DFT results

| Crystal | System | Functional | Remark | Log10 of the backward rate constant in s⁻¹ (300 °C, per site at unit coverages) |
|---|---|---|---|---|
| CH3CH2I* → C2H5* + I* on Mo(110) precovered with 8.9 Cl/nm² | 1.12 nm² cell | harmonic transition-state theory on r2SCAN+rVV10//rev-vdW-DF2 | the same calculation in rev-vdW-DF2 missed its lab check on clean surfaces' barriers; the layer rearranges into a higher form than its reference, and a lower one may exist; the barrier may be too high, as the path starts above the reactants' lowest state; the saddle is mainly another motion than the bond's breaking | 3.9 |
| I elimination from adsorbed cyclo[CH(SiI2)CHCHCHCH] to adsorbed cyclo[CH(SiI)CHCHCHCH] plus adsorbed I on the Si-terminated Mo5Si3(110) surface | - | harmonic transition-state theory on optB88-vdW//rev-vdW-DF2 | the same calculation in rev-vdW-DF2 missed its lab check on barriers; a bond is so stretched that an adsorbate may be little more than its pieces; only an estimate, as no saddle converged | 6.0 |
| reaction Al(CH3)3* → Al(CH3)2* + CH3* on Al/Ni-terminated NiAl(110) precovered with 2.4 acac per nm² | 1.64 nm² cell, acac: acetylacetonate | harmonic transition-state theory on RPBE//rev-vdW-DF2 | - | 4.1 |
| reaction NiCl* → Ni* + Cl* on Ni-terminated δ-Ni2Si(100) (axes b < a < c) precovered with 15.3 Si per nm² | 1.05 nm² cell | harmonic transition-state theory on RPBE//rev-vdW-DF2 | the barrier may be far too high, as the path may not begin at the reactant's lowest pose | 5.0 |
| the reaction Si3H8* → SiH3SiH2* + SiH3* on Si-terminated CoSi2(111) precovered with 9.0 Cl per nm² | 1.12 nm² cell | harmonic transition-state theory on optB88-vdW//rev-vdW-DF2 | the same calculation in rev-vdW-DF2 missed its lab check on clean surfaces' barriers; the layer rearranges into a higher form than its reference, and a lower one may exist; an adsorbed state may be short-lived; the surface itself rearranges; may include a further rebuilding of the surface; only an estimate, as no saddle converged | 9.9 |
| splitting of adsorbed C2 into 2 adsorbed carbon atoms on the (110) face of CoAl terminated by aluminum and cobalt | - | harmonic transition-state theory on optB88-vdW//rev-vdW-DF2 | the same calculation in rev-vdW-DF2 missed its lab check on barriers; the saddle has no imaginary mode on a rigid slab; the surface itself rearranges | -1.1 |
| the reaction HfI4* + SiI3* → HfI3* + SiI4* on Si-terminated HfSi(210) (axes b < c < a) | - | harmonic transition-state theory on r2SCAN+rVV10//rev-vdW-DF2 | the same calculation in rev-vdW-DF2 missed its lab check on barriers; an adsorbate has partly split; a pose with a barely broken bond is lower; close to its periodic image, so may depend on the cell's size; the barrier may be too low, as DFT didn't follow the whole path; a much lower path may exist | 4.7 |
| H2* → 2 H* on Rh(211) with 2.2 nm⁻² of preadsorbed MeCp | 1.78 nm² cell | harmonic transition-state theory on rev-vdW-DF2 | this method missed its lab check on clean surfaces' barriers; no saddle, as the path falls straight to the products | 7.8 |